Computed values

- monoclinic NiCo₆Fe₇ (P2/m), -1% (001) biaxial strain: GGA-PBE density of states within about 0.4 eV of the Fermi level 0.811 states/eV per atom, spin polarisation near the Fermi level -62.30 %, largest spin moment on one atom 2.809 μB, energy relative to the unstrained cell 1.952 meV/atom, mean in-plane stress, positive in tension -2.468 GPa
- orthorhombic Ni₃CoSi₈ (Cmmm): DFT-LDA density of states within about 0.4 eV of the Fermi level 0.200 states/eV per atom
- SnTeSe (Cm): GGA-PBE density of states within about 0.4 eV of the Fermi level 0.392 states/eV per atom
- orthorhombic Ni₈CoFe₂Mn (Pmm2), +0.8% (010) biaxial strain: GGA-PBE density of states within about 0.4 eV of the Fermi level 0.852 states/eV per atom, spin polarisation near the Fermi level -39.65 %, largest spin moment on one atom 3.305 μB, energy relative to the unstrained cell 1.179 meV/atom, mean in-plane stress, positive in tension 2.007 GPa
- monoclinic VWO₄ (Pc), in the unit cell of TiVO₄: WC (remark: doubtful: the average over energy may be far from the value at the Fermi level itself, and can even change the other way) density of states within about 0.4 eV of the Fermi level 0.422 states/eV per atom
- orthorhombic Mo₂WN₃ (Cmc2₁), pressure: 7.5 GPa: WC density of states within about 0.4 eV of the Fermi level 0.457 states/eV per atom
- tetragonal Ta₃CaSr₂O₉ (P4/mmm): GGA-PBEsol (remark: doubtful) density of states within about 0.4 eV of the Fermi level 0.220 states/eV per atom
- Hf8C3N3 (C2/m), +1% biaxial strain in the (001) plane: r2SCAN meta-GGA density of states within about 0.4 eV of the Fermi level 0.417 states/eV per atom, energy relative to the unstrained cell 3.092 meV/atom, mean in-plane stress, positive in tension 3.900 GPa
- tetragonal Fe₂CsSiAs (I4mm), spin-unpolarized: GGA-PBE density of states within about 0.4 eV of the Fermi level 1.017 states/eV per atom
- trigonal Pb₂Si₄C₃Ge₃ (P3m1): LAK density of states within about 0.4 eV of the Fermi level 0.174 states/eV per atom
- orthorhombic Co₂VTiSi₂ (Pmn2₁): r2SCAN meta-GGA density of states within about 0.4 eV of the Fermi level 0.701 states/eV per atom
- monoclinic SnGeSi (Cm), +0.8% (100) biaxial strain: GGA-PBE density of states within about 0.4 eV of the Fermi level 0.135 states/eV per atom, energy relative to the unstrained cell 1.015 meV/atom, mean in-plane stress, positive in tension 0.841 GPa
- WRu3O8 (Pmmm), +1% biaxial strain in the (001) plane: DFT-LDA density of states within about 0.4 eV of the Fermi level 0.755 states/eV per atom, energy relative to the unstrained cell 4.299 meV/atom, mean in-plane stress, positive in tension 6.490 GPa
- tetragonal Nb₂HfBa₃O₉ (P4/mmm): SCAN density of states within about 0.4 eV of the Fermi level 0.174 states/eV per atom
- monoclinic Zn₂LiO₃ (C2/c): r2SCAN meta-GGA (remark: doubtful) density of states within about 0.4 eV of the Fermi level 0.577 states/eV per atom
- K2NiF4-type VSr₂O₄: r2SCAN meta-GGA density of states within about 0.4 eV of the Fermi level 0.267 states/eV per atom, spin polarisation near the Fermi level 95.87 %, largest spin moment on one atom 0.998 μB
- monoclinic ordered TiSi₀.₇₅Ge₀.₂₅ (C2/m): DFT-LDA density of states within about 0.4 eV of the Fermi level 0.656 states/eV per atom
- HgBa2Ca2Zn3O8 (P4/mmm): GGA-PBE density of states within about 0.4 eV of the Fermi level 0.129 states/eV per atom
- monoclinic AlB₅N₄As₂ (Cm), in the unit cell of AlB₅N₄P₂: GGA-PBEsol density of states within about 0.4 eV of the Fermi level 0.146 states/eV per atom
- trigonal Mo₂VN₃ (P3̄m1): r2SCAN meta-GGA density of states within about 0.4 eV of the Fermi level 0.454 states/eV per atom
- hexagonal ReMo₂NbS₈ (P6̄m2): PBE+D3(BJ) density of states within about 0.4 eV of the Fermi level 0.395 states/eV per atom, spin polarisation near the Fermi level 8.98 %, largest spin moment on one atom 0.357 μB
- rock salt YS (Fm3̄m): r2SCAN meta-GGA density of states within about 0.4 eV of the Fermi level 0.413 states/eV per atom
- monoclinic NiPd₄Pt₃Si₈ (Pm), uniaxial [100] strain of +3%: WC density of states within about 0.4 eV of the Fermi level 0.257 states/eV per atom
- monoclinic Zr₂Hf₅C₇ (C2/m): DFT-LDA density of states within about 0.4 eV of the Fermi level 0.151 states/eV per atom